DFT results

LaF3(0001), reaction La* + 3 F* + N2H4(g) → La vacancy + LaF3(N2H4)(g) at a top La atom (originally bonded to 9 F), surface area of 1.33 nm² per cell by rev-vdW-DF2//r2SCAN+rVV10 (remark: not checked against measurements) -> overall ΔE per removed atom 4.31 eV
substitutional Si on the Mo site in freestanding 2H-MoTe2 monolayer by rev-vdW-DF2 (remark: not checked against measurements) -> formation energy when neutral (from diamond-structure Si and bcc Mo) 2.85 eV
ScRuGe (scandium ruthenium germanide) (P-62m, #189), cell and coordinates from the r²SCAN meta-GGA by HSE06 + Boltzmann transport with a constant relaxation time (remark: the same calculation in r2SCAN missed its lab check on Hall coefficients for a constant mean free path; the mean Hall coefficient's sign depends on the scattering that is assumed; so anisotropic that a polycrystal's value can lie far from the mean; numerically unsure, as it hardly conducts in one direction) -> ordinary Hall effect (OHE) coefficient in a weak a-axis magnetic field at 295 K (negative for electrons) 2.85 ×10⁻¹⁰ m³/C, ordinary weak-field Hall coefficient at 295 K with the field along the c axis (negative for electron-like carriers) 69.0 ×10⁻¹⁰ m³/C, ordinary Hall effect (OHE) coefficient averaged over orientations at 295 K (weak field, negative for electrons) 24.9 ×10⁻¹⁰ m³/C
the gas-phase dissociative ionization e⁻ + GaMe2(StBu) → GaMe(StBu) + CH3⁺ + 2 e⁻ by r2SCAN-D4//ωB97X-D3(BJ) (remark: not checked against measurements) -> thermochemical reaction threshold ΔE(0 K) 13.03 eV
the reaction CH3N(CH)CHCN(CH3)CH3* + O* → CH3N(CH)CHCN(CH2)CH3* + OH* on Co(0001) by harmonic transition-state theory on rev-vdW-DF2 (remark: this method missed its lab check on barriers) -> log₁₀(k1/s⁻¹), forward step, per site with θ = 1 for each adsorbed reactant, T = 200 °C 0.5, log₁₀(k1/s⁻¹), forward step, per site with θ = 1 for each adsorbed reactant, T = 300 °C 2.6, log₁₀(k1/s⁻¹), forward step, per site with θ = 1 for each adsorbed reactant, T = 400 °C 4.2, log10 kb (s⁻¹ per site, unit coverages) at 300 °C 3.4
Hf0.5Zr0.5O2:Ti (25 cat%) in the monoclinic P21/c phase, σ = 0, single SQS configuration, Hf12Zr12Ti8O64 by HSE06 on r2SCAN+rVV10 geometries (remark: not checked against measurements) -> top of the occupied states relative to that of the polar Pca2_1 phase, anion-aligned 0.06 eV, E_CBM − E_CBM(polar Pca21 phase), aligned at the anions 0.07 eV
gaseous Mg(allyl), name: (allyl)magnesium by ωB97M-V without VV10//ωB97X-D3(BJ) (remark: not checked against measurements) -> orientationally averaged static electronic polarizability 13.3 Å³
amorphous indium-zinc oxide (1:1 In:Zn), O atom (bonded to 2 In and 2 Zn at 1.97 to 2.23 Å), defect-free quenched configuration #3 by HSE06 on r2SCAN geometries (remark: such values missed their lab check; a learned potential made the glass) -> ¹⁷O quadrupolar coupling constant C_Q -1.92 MHz